Calculated properties

Within PBEsol, Mo6 Ni2 Pt1 (space group P-3m1, #164) is found to have a DOS within ~0.2 eV of E_F of 1.071 states/eV per atom. ZnPbTi4N2 (space group P-6m2) was studied in r2SCAN+rVV10, where its DOS within ~0.2 eV of E_F equals 0.569 states/eV per atom. Re1 S4 Sn1 (space group P2/m, #10) was studied in r2SCAN, where its DOS within ~0.2 eV of E_F equals 0.621 states/eV per atom. Within AM05, Al4 Ni3 Ru1 (space group P4/mmm, #123) is found to have a DOS within ~0.2 eV of E_F of 0.372 states/eV per atom. V8 Zn1 (space group I4/mmm, #139) was studied in r2SCAN (remark: doubtful: the average over energy may be far from the value at the Fermi level itself, and can even change the other way), where its DOS within ~0.2 eV of E_F equals 1.178 states/eV per atom. Cu1 Mo1 Nb2 (space group P4/mmm, #123) was studied in r2SCAN+rVV10, where its DOS within ~0.2 eV of E_F equals 0.793 states/eV per atom and its mean Fermi velocity ⟨v_F⟩ equals 3.529 10⁵ m/s. C1 Ta1 Ti2 (space group Cmmm, #65) was studied in r2SCAN, where its DOS within ~0.2 eV of E_F equals 0.692 states/eV per atom and its mean Fermi velocity ⟨v_F⟩ equals 2.714 10⁵ m/s. Ca1 Co1 Pt1 Si2 (space group I-4m2, #119) was studied in r2SCAN, where its DOS within ~0.2 eV of E_F equals 0.403 states/eV per atom, its electron spin polarization in an energy window around E_F equals 18.67 %, its isotropic shear modulus μ (Hill approximation) equals 69.00 GPa, its Hill-averaged Young's modulus equals 173.1 GPa, its elastic modulus C11 equals 209.3 GPa and its elastic modulus C12 equals 47.76 GPa. Au2CdZn (space group P4/mmm) (started as P4/mmm) was studied in HSE06, where its DOS within ~0.2 eV of E_F equals 0.189 states/eV per atom and its mean Fermi velocity ⟨v_F⟩ equals 15.58 10⁵ m/s. Within LDA, Pd2 Sn2 Y1 (space group I4/mmm, #139) is found to have a DOS within ~0.2 eV of E_F of 0.520 states/eV per atom. Within r2SCAN, C1 Si2 Ti2 V2 (space group Cm, #8) (at p = 9 GPa) is found to have a DOS within ~0.2 eV of E_F of 0.592 states/eV per atom. Within PBEsol, Au3 Bi1 In1 (space group P3m1, #156) ((0001)-plane biaxial strain: +3%) is found to have a DOS within ~0.2 eV of E_F of 0.355 states/eV per atom and a mean biaxial stress (tension positive) of 3.453 GPa.